Simulation summary

orthorhombic V₂FeB₄ (space group Immm, #71) by DFT (PBE) → magnetic moment 0.00 μB/atom
Ca4P2O (space group I4/mmm) by DFT (PBE) → density 2.58 g/cm³, energy above competing phases -31 meV/atom, cohesive energy 4.22 eV/atom
orthorhombic MnCuP (space group Pnma, #62) by r2SCAN+rVV10 → formation energy -0.39 eV/atom
rhombohedral ZnIn₄P₄S (space group R3m, #160) by r2SCAN+rVV10 → density 4.63 g/cm³, energy above competing phases 38 meV/atom, cohesive energy 3.39 eV/atom
orthorhombic tungsten oxytetrafluoride (space group Pca2₁, #29) by DFT (r2SCAN) → magnetic moment 0.00 μB/atom
hexagonal InZrS₂ (space group P6₃/mmc, #194) by DFT (r2SCAN) → computed band gap 0.00 eV
monoclinic lithium manganese silicate (space group Pc, #7) by r2SCAN+U → largest atomic moment 4.05 μB, magnetisation 0.00 T, lead of parallel spins over the best other order -4 meV per magnetic atom
cubic Cd₂CrO₄ (space group Fd-3m, #227) by r2SCAN+U (remark: the magnetic order is undecided) → magnetic moment 0.29 μB/atom